NiCu₄Sn (space group Pmmn) was studied in r²SCAN, where its unscreened free-carrier plasma energy ħω_p equals 6.22 eV, its minimum unscreened plasma energy over polarizations equals 5.86 eV, its lowest volume plasmon energy E_p equals 15.19 eV, its −ε_1/ε_2 at 633 nm equals 0.55, its solar absorptance α_s (opaque) equals 30 % and its visible transmittance T_vis at a film thickness of 10 nm equals 27 %. CuZn₂In (space group P2₁/m) was studied in r²SCAN, where its E_f equals 0.0 eV atom⁻¹. Within r²SCAN, Hf₂MoRu (space group P4/mmm) is found to have a density of states at the Fermi energy including spin-orbit interaction of 0.92 per eV per atom. Y₄AuTeS₂ (space group P2/m) was studied in r²SCAN, where its bulk modulus equals 78 GPa. Ag4Ga3Al (space group C2/m) was studied in r²SCAN, where its Al 3p orbital occupancy per atom equals 2.3 and its occupied Al 3p band center relative to the Fermi level equals -4.15 eV. Within r²SCAN+rVV10 shifted to the HSE06 gap, KAlSb₄ (space group Pnma) is found to have an index of refraction along a at a wavelength of 589 nm of 4.09, a RI at 589 nm (along b) of 4.60 and a refractive index along the c axis at 589 nm of 4.02. ScHf₃Ni₂ (space group Pmc2₁) was studied in r²SCAN, where its DOS at the Fermi level equals 0.50 per eV per atom. Rb₂CuPS₄ (space group Fddd) was studied in r²SCAN+rVV10, where its first-neighbor distance r(P–S) equals 2.06 Å, its first-neighbor distance r(Cu–S) equals 2.34 Å and its first-neighbor distance r(Rb–S) equals 3.36 Å. La₂Ga₃Ge₂ (space group C2/m) was studied in r²SCAN, where its C11 equals 109 GPa, its C12 equals 51.7 GPa, its C13 equals 43.4 GPa, its C22 equals 118 GPa, its C23 equals 48.2 GPa and its C33 equals 120 GPa. Within r²SCAN+U, Sr₃FeGe₂O₉ (space group P3̄m1) is found to have an avg. Bader vol. (Sr) of 14.8 Å3, an avg. Bader vol. (Fe) of 6.8 Å3, an avg. Bader vol. (Ge) of 6.0 Å3 and an avg. Bader vol. (O) of 11.7 Å3. Within HSE06, Co₈MnS₈ (space group Fm3̄m) is found to have a computed E_g (direct) of 0.87 eV. NiFe₂(PO₄)₂ (space group P2₁) was studied in r²SCAN+U, where its largest on-site spin moment (sphere-integrated) equals 3.49 μ_B, its average spin splitting in the highest 1 eV of occupied states equals 0.004 eV, its splitting between spin-up and spin-down bands averaged over the bottom 1 eV of empty states equals 0.007 eV and its energy difference E_non-AM − E_AM between the most stable non-altermagnetic and altermagnetic orders equals 0.8 meV per magnetic atom.